DFT results

Calculations on Hg3AsF6 [P-31m] with r²SCAN+rVV10 yield an enthalpy of formation of -1.73 eV atom⁻¹. With r2SCAN, we obtain for Rh2BiTe [P-6m2] an enthalpy of formation of -0.27 eV atom⁻¹. Calculations on Sc4Hf3O12 [P-1] with r2SCAN yield an enthalpy of formation of -3.81 eV atom⁻¹. Calculations on LiBaGdTe3 [Cmcm] with PBE yield an enthalpy of formation of -1.50 eV atom⁻¹. Calculations on ThMnAl2 [Cmcm] with r2SCAN yield an enthalpy of formation of -0.36 eV atom⁻¹. With r²SCAN+rVV10, we obtain for CuSn [P-6m2] an enthalpy of formation of 0.23 eV atom⁻¹. Measurements on PbF4 (I4/mmm) find a formation enthalpy of -225.1 kcal/mol (single crystal, 298 K). Calculations on PbF4 [I4/mmm] with PBE yield an enthalpy of formation of -1.83 eV atom⁻¹. Calculations on NaTmPt4 [F-43m] with r2SCAN yield an enthalpy of formation of -0.90 eV atom⁻¹. With HSE06, we obtain for Rb2Sn2IF5 [Cm] an enthalpy of formation of -2.29 eV atom⁻¹. Calculations on Li2Pt [P6/mmm] with HSE06 yield an enthalpy of formation of -0.57 eV atom⁻¹. Calculations on Na2MnKrI4 [I-42m] with r2SCAN yield an enthalpy of formation of -0.98 eV atom⁻¹. With PBE, we obtain for CsLaCdTe3 [Cmcm] an enthalpy of formation of -1.18 eV atom⁻¹.